Task: estimate the DD-PBE0 on HSE06 geometries result for N_O–Cu_i in m-hafnium oxide (charge -1, spin 1/2, on the O site with 4 Hf at a mean 2.20 Å, about C1 symmetry, nucleus: O with 4 Hf at 2.11 to 2.29 Å, 2.87 Å from the atom with the most spin) (remark: this charge is never the stable one).
Answer: ¹⁷O hyperfine coupling (Axx + Ayy + Azz)/3 -15.8 MHz, electron–nuclear dipolar coupling constant T for ¹⁷O (A∥ = A_iso + 2T) -7.80 MHz, oxygen-17 quadrupole coupling constant (QCC) -0.45 MHz and spin density integrated over the atom's Voronoi cell 0.069 electrons

Task: estimate the HSE06 result for F_O–F_O in alpha-alumina (charge +1, spin 1/2, about C2 symmetry, nucleus: O with 4 Al at 1.80 to 1.99 Å, 1.8 Å from the atom with the most spin, mean of 2 alike, the higher in isotropic coupling's size of 2 such) (remark: this charge is never the stable one).
Answer: ¹⁷O hyperfine coupling (Axx + Ayy + Azz)/3 -12.6 MHz, electron–nuclear dipolar coupling constant T for ¹⁷O (A∥ = A_iso + 2T) -1.13 MHz, oxygen-17 quadrupole coupling constant (QCC) 2.63 MHz, asymmetry of the EFG tensor 0.41, spin density integrated over the atom's Voronoi cell 0.006 electrons and s-projected spin magnetization within the atom's PAW sphere 0.001 electrons